Calculated properties

## Ni3Rh2, (0001) film, roughly 10 Å in thickness, a {111} face of the cubic parent, outermost nickel substituted with platinum
r2SCAN results
work function φ: 5.67 eV

## MoSiC2 (R3m), (11-20) surface, 7.7 Å film
r2SCAN results
work function φ: 4.57 eV